{"compound": "bare Ru(0001) versus amorphous SiO2 with 4.1 OH per nm²", "system": "initial uptake of RuO4 after the inhibitor butylamine (100 Pa; a full layer wherever it stays), precursor at 10 Pa", "method": "transition-state theory on rev-vdW-DF2//r2SCAN+rVV10 (no better than guessing on published processes)", "remark": "this method missed its lab check on sticking probabilities; first steps on ideal surfaces, not a film's selectivity; one patch of a glass that a learned potential made; the limits are for a further step that takes 1 s or no time; the slab has a lower form; this approach missed its lab check on selectivity; uptake on Ru(0001) may be too high", "lower limit of log10 of the uptake-rate ratio Ru(0001)/SiO2 at 150 °C": 12.2, "lower limit of log10 of the uptake-rate ratio Ru(0001)/SiO2 at 250 °C": 10.7, "lower limit of log10 of the uptake-rate ratio Ru(0001)/SiO2 at 350 °C": 9.6, "upper limit of log10(R_Ru(0001)/R_SiO2) for uptake at 150 °C": 24.7, "upper limit of log10(R_Ru(0001)/R_SiO2) for uptake at 250 °C": 23.1, "upper limit of log10(R_Ru(0001)/R_SiO2) for uptake at 350 °C": 21.9}